Computed values

We ran SevenNet-0 (machine-learned potential) on Ti2RuCu [P4/mmm] and found that its bulk modulus B is 176 GPa.

When YTiB4 (yttrium titanium boride) [P6/mmm, No. 191] is calculated with HSE06, the bulk modulus B is 214 GPa.

When InGa$_2$Sb$_3$ [I-4m2, No. 119] is calculated with PET-MAD-S 1.6+D3(BJ) (machine-learned potential), the bulk modulus B is 48 GPa.

When NiZnSn2O6 [R3] is calculated with GGA-PBEsol, the bulk modulus B is 172 GPa.

We ran MACE-MPA-0 (machine-learned potential) on BaAu$_2$P$_4$ [I4/mmm, No. 139] and found that its bulk modulus B is 73 GPa.

When Ti$_2$AgAl$_3$ [P3m1, No. 156] is calculated with HSE06, the bulk modulus B is 104 GPa.

We ran r²SCAN on MgCrO$_4$ [Cmcm, No. 63] and found that its bulk modulus B is 73 GPa.

We ran GGA-PBEsol on Na$_4$KI$_5$ [Immm, No. 71] and found that its bulk modulus B is 16 GPa.

We ran GGA-PBEsol on SrZn$_3$Si [I4mm, No. 107] and found that its bulk modulus B is 68 GPa.

When Y$_5$In [P4/mmm, No. 123] is calculated with r²SCAN, the bulk modulus B is 43 GPa.

We ran GGA-PBEsol on In3GaAsBi3 [R3m] and found that its bulk modulus B is 40 GPa.

When Ti$_5$Co [Cmmm, No. 65] is calculated with GGA-PBEsol, the bulk modulus B is 132 GPa.

When K$_2$SnSeTe [P2$_1$/m, No. 11] is calculated with GGA-PBEsol, the bulk modulus B is 15 GPa.

We ran GGA-PBEsol on MgBeSn2P4 [I-4] and found that its bulk modulus B is 69 GPa.

We ran MACE-MPA-0 (machine-learned potential) on LaAg$_5$ [F-43m, No. 216] and found that its bulk modulus B is 70 GPa.

When CdHg$_2$S$_3$ [I-4m2, No. 119] is calculated with Stillinger-Weber (force field), the bulk modulus B is 66 GPa.

We ran GGA-PBEsol on Cd$_3$BeS$_2$Se$_2$ [R3m, No. 160] and found that its bulk modulus B is 60 GPa.

We ran PET-OMAD-S (machine-learned potential) on Rb$_2$ZnGeTe$_4$ [I-42m, No. 121] and found that its bulk modulus B is 20 GPa.

When Sr$_2$AgAuCu$_2$Si$_4$ [C222, No. 21] is calculated with MACE-MPA-0 (machine-learned potential), the bulk modulus B is 77 GPa.

When NaLuPo$_2$ [R-3m, No. 166] is calculated with GGA-PBEsol, the bulk modulus B is 30 GPa.

We ran PET-MAD-S 1.6+D3(BJ) (machine-learned potential) on Ba2PtSe [R-3m] and found that its bulk modulus B is 41 GPa.

We ran r²SCAN on GaAl$_2$P$_2$As [Imm2, No. 44] and found that its bulk modulus B is 85 GPa.

We ran PET-MAD-S 1.6 (machine-learned potential) on Zr$_2$Sn [I4/mcm, No. 140] and found that its bulk modulus B is 100 GPa.

When Ba$_2$Sc$_2$Si$_2$O [I4/mmm, No. 139] is calculated with GGA-PBEsol, the bulk modulus B is 43 GPa.